Calculated properties

Si–H-terminated 4H-SiC(0001) (one H on each outermost Si), recoil ejection of C from the surface, 21.06 eV recoil of an C lying 2.10 Å below the topmost atom (4 C-Si bonds to the surface) at 50° to the outward normal, random open azimuth, 0.98 nm² supercell, 0 K, one trajectory / r2SCAN molecular dynamics / spin moment inside the atomic spheres of the carbon at 47.19 fs 0.87 μB / spin moment inside the atomic spheres of the carbon at 56.82 fs 0.98 μB / spin moment inside the atomic spheres of the carbon at 68.33 fs 1.00 μB / spin moment inside the atomic spheres of the carbon at 80.17 fs 1.01 μB